PtZrGe (space group F-43m, #216) by LDA -> effective mass of electrons 1.10 m_0
AlIn2ScN4 (space group P4mm, #99), +2.4% uniaxial strain along [110] by PBE -> effective mass of electrons 0.13 m_0
Cu2GaScO4 (space group P-3m1) by PBEsol -> effective mass of electrons 0.48 m_0
Pb4S2SeTe (space group Pm, #6) by rev-vdW-DF2 (remark: doubtful) -> effective mass of electrons 0.45 m_0
InB7N8 (space group Cmm2, #35) by LDA -> effective mass of electrons 0.72 m_0
TaSbO5 (space group I4mm, #107) by optB86b-vdW -> effective mass of electrons 0.94 m_0
PbGeZrTiO6 (space group Pmm2, #25) by PBE -> effective mass of electrons 0.41 m_0
RbFeCl4 (rubidium tetrachloroferrate(III)) (space group P4/mmm, #123) by PBEsol (remark: doubtful) -> effective mass of electrons 3.46 m_0
Li4TaBiNb2O12 (space group R3) by r2SCAN+D3(BJ) -> effective mass of electrons 2.40 m_0
ordered Sn0.125Si0.875C (space group Cm, #8), +4.5% shear strain between [001] and [010] by LDA -> effective mass of electrons 0.34 m_0
rutile tin dioxide, +1.5% biaxial strain in the (110) plane, other dimensions held by PBEsol -> effective mass of electrons 0.15 m_0; vs experimental value: unstrained SnO2 (P42/mnm): electron mass = 0.3 m_e (density-of-states)
Al2ScYN4 (space group Pmm2, #25) by LAK -> effective mass of electrons 0.40 m_0
SnGe2SeTe2 (space group P3m1, #156) by LDA (remark: doubtful: the gap is so narrow that the bands may be inverted) -> effective mass of electrons 0.15 m_0
Al2Ga3InN6 (space group P3m1, #156) by rSCAN -> effective mass of electrons 0.22 m_0
ordered Cd0.25Zn0.75S (space group P3m1, #156) by PBEsol -> effective mass of electrons 0.16 m_0
TiMg2SiO6 (space group Cm, #8), on the lattice of Mg2SiGeO6 by AM05 -> effective mass of electrons 1.69 m_0
Al3LuO6 (space group R3, #146) by mBJ -> effective mass of electrons 0.42 m_0
quartz (silica) (space group P3221, #154) by PBE (remark: doubtful: the differences between the cells may be largely numerical noise or rounding) -> effective mass of electrons 0.54 m_0; vs experimental value: SiO2 (amorphous): electron mass = 0.5 m_e (film, tunnelling effective mass, thermally grown thin oxide, Fowler-Nordheim tunnelling)
Sn2HfSiO8 (space group C2/m, #12) by PBE -> effective mass of electrons 0.29 m_0
PbRb2O2 (space group P212121, #19) by PBEsol -> effective mass of electrons 1.10 m_0
Al2GaScO6 (space group R3, #146) by LDA -> effective mass of electrons 0.49 m_0
InGa3Se3S (space group P3m1), +1.5% shear strain between [11-20] and [0001] by PBE+D3(BJ) -> effective mass of electrons 0.12 m_0
PbTiO3 (lead titanate) (space group Amm2, #38) by PBE -> effective mass of electrons 0.99 m_0
RbGeBrI2 (space group Cm, #8), +1.2% uniaxial strain along [001] by PBEsol -> effective mass of electrons 0.26 m_0